Simulation summary

With r2SCAN+U, we obtain for LaFeTeO6 [P-31c] an average partial charge on lanthanum by Bader partitioning of 2.32 e, an average partial charge on iron by Bader partitioning of 1.94 e, an average partial charge on tellurium by Bader partitioning of 3.44 e and an average partial charge on oxygen by Bader partitioning of -1.28 e.

With r2SCAN meta-GGA, we obtain for VNiPt<sub>4</sub> [Cmmm] a density of electronic states at ε<sub>F</sub> of 0.90 per eV per atom.

With r2SCAN meta-GGA, we obtain for YAg3Ti4O12 [Im-3] an absorption cross section per unit volume of a small sphere in water from 400 to 700 nm of 9.2 μm²/μm³ and an absorption cross section per unit volume of a small sphere in water from 700 to 1350 nm of 1.4 μm²/μm³.

With r2SCAN meta-GGA, we obtain for LiSbTe<sub>3</sub>O<sub>12</sub> [P2] a n(Te 5p) per atom summed over filled states of 1.3, an occupied Te 5p band center relative to the valence band maximum of -5.44 eV, a n(O 2p) per atom summed over filled states of 5.0 and an occupied O 2p band center relative to the valence band maximum of -2.35 eV.